DFT results

Within PBEsol, NaAgO [#216] is found to have a density of 5.600 g/cm³, a mean distance to the nearest neighbour of 2.418 Å, a lattice constant a of 5.585 Å and a shortest distance from Ag to another atom of 2.418 Å.